SnSrO3 in Cmcm, Bi-for-Sn substitution (Bi_Sn), 1/6 substitution by DFT-PBEsol => substitution energy E_sub 2.58 eV
In3Ga3N5As in Cm, C substituting for N (site 4 of 5), 1 in 15 by r2SCAN+D4 (remark: doubtful) => substitution energy E_sub 1.19 eV
RuTaSr2O6 in Fm-3m, Bi-for-Ta substitution (Bi_Ta), 1/4 substitution by DFT-r2SCAN => substitution energy E_sub 9.00 eV
MnSc3S6 in R3, La-for-Sc substitution (La_Sc) (site 1 of 3), 1/9 substitution by DFT-PBEsol => substitution energy E_sub -0.31 eV
CoMo3 in Pm-3n, Fe-for-Co substitution (Fe_Co), 1/8 substitution by DFT-r2SCAN (remark: doubtful: it includes the strain energy of another functional's geometry) => substitution energy E_sub -0.02 eV
NiSc2 in Fd-3m, Co-for-Ni substitution (Co_Ni), 1/8 substitution by r2SCAN+rVV10 => substitution energy E_sub 0.57 eV
RhZrMg2 in F-43m, Cd-for-Mg substitution (Cd_Mg) (next to 4 Mg and 4 Zr), 1/16 substitution by DFT-PBEsol => substitution energy E_sub -0.30 eV
BiZrY in I4/mmm, Sb-for-Bi substitution (Sb_Bi), 1/10 substitution by DFT-HSE06 (remark: doubtful: it includes the strain energy of another functional's geometry) => substitution energy E_sub -0.76 eV